{"compound": "Sr4Au4BiSb", "space_group": "P4/m", "method": "DFT-PBEsol", "compression modulus [GPa]": 50}
{"compound": "Co2Sc5", "space_group": "C2/c, no. 15", "method": "PET-OMat-S (machine-learned potential)", "compression modulus [GPa]": 69}
{"compound": "Cs4TeHI", "space_group": "I4mm, no. 107", "method": "DFT-r2SCAN", "compression modulus [GPa]": 11}
{"compound": "Zr2TaNbNi4Ge8", "space_group": "I4mm", "method": "PET-OMat-S (machine-learned potential)", "compression modulus [GPa]": 134}
{"compound": "ordered Sn1.5Si1.5N4", "space_group": "Imm2, no. 44", "method": "DFT-PBEsol", "compression modulus [GPa]": 224}
{"compound": "V12Mo2SiGe", "space_group": "Fm-3", "method": "PET-OMAD-S (machine-learned potential)", "compression modulus [GPa]": 184}
{"compound": "Al4P2BiAs", "space_group": "I-4, no. 82", "method": "DFT-PBEsol", "compression modulus [GPa]": 70}
{"compound": "GaNi2La2", "space_group": "C2/c, no. 15", "method": "DFT-PBEsol", "compression modulus [GPa]": 82}
{"compound": "ZnHg2S3", "space_group": "Cmc2_1, no. 36", "method": "DFT-PBEsol", "compression modulus [GPa]": 66}
{"compound": "AgCaF3", "space_group": "R3c, no. 161", "method": "SevenNet-l3i5 (machine-learned potential)", "compression modulus [GPa]": 57}
{"compound": "Zn2Ag3Sc", "space_group": "P6_3/mmc, no. 194", "method": "SevenNet-0 (machine-learned potential)", "compression modulus [GPa]": 80}
{"compound": "MgCs2BrCl3", "space_group": "Immm, no. 71", "method": "revPBE0", "compression modulus [GPa]": 14}
{"compound": "HgCaO2", "space_group": "C2/m, no. 12", "method": "DFT (LDA)", "compression modulus [GPa]": 83}
{"compound": "VGeSb", "space_group": "P4/nmm, no. 129", "method": "PET-OMat-S (machine-learned potential)", "compression modulus [GPa]": 128}
{"compound": "CuNiCo2", "space_group": "I-4m2, no. 119", "method": "MACE-MPA-0 (machine-learned potential)", "compression modulus [GPa]": 185}
{"compound": "Pd5Ni2", "space_group": "I4/mmm", "method": "DFT-PBEsol", "compression modulus [GPa]": 207}
{"compound": "ordered Ta0.75Nb0.25NiSi", "space_group": "Pm, no. 6", "method": "SevenNet-l3i5 (machine-learned potential)", "compression modulus [GPa]": 210}
{"compound": "PtTeSe4", "space_group": "P-1, no. 2", "method": "rVV10", "compression modulus [GPa]": 40}
{"compound": "Al2Au8Mg", "space_group": "C2/m, no. 12", "method": "EAM (force field)", "compression modulus [GPa]": 129}
{"compound": "Zr3Mg", "space_group": "Pmmn, no. 59", "method": "DFT (LDA)", "compression modulus [GPa]": 90}
{"compound": "ordered Cs0.5K0.5AlTe2", "space_group": "C2, no. 5", "method": "DFT-PBEsol", "compression modulus [GPa]": 12}
{"compound": "In2Ni3", "space_group": "P6_3/mmc, no. 194", "method": "DFT-PBEsol", "compression modulus [GPa]": 125}
{"compound": "GaTl2Hf", "space_group": "Fmmm, no. 69", "method": "PET-MAD-S 1.6 (machine-learned potential)", "compression modulus [GPa]": 75}
{"compound": "RuIr2Co", "space_group": "I4/mmm", "method": "MACE-MPA-0 (machine-learned potential)", "compression modulus [GPa]": 330}
{"compound": "Na2CuAs", "space_group": "Cmcm", "method": "PET-MAD-S 1.6 (machine-learned potential)", "compression modulus [GPa]": 32}
{"compound": "ordered Hf1.5Ti0.5IrAl8", "space_group": "I4mm, no. 107", "method": "PET-OMat-S (machine-learned potential)", "compression modulus [GPa]": 114}
{"compound": "SrAgZnSi2", "space_group": "I-4m2", "method": "DFT-PBEsol", "compression modulus [GPa]": 79}
{"compound": "Ta3FeCo7Sn", "space_group": "R3m", "method": "PET-OMat-S (machine-learned potential)", "compression modulus [GPa]": 187}
{"compound": "BeMn5Te6", "space_group": "Cm, no. 8", "method": "MACE-MPA-0 (machine-learned potential)", "remark": "not the ground state", "compression modulus [GPa]": 43}
{"compound": "Al5Ru6P", "space_group": "Immm, no. 71", "method": "SevenNet-l3i5 (machine-learned potential)", "compression modulus [GPa]": 217}
{"compound": "AlGeO3", "space_group": "P-31m", "method": "MACE-MPA-0 (machine-learned potential)", "compression modulus [GPa]": 142}
{"compound": "TiMoCu", "space_group": "P4/nmm", "method": "DFT-PBEsol", "compression modulus [GPa]": 188}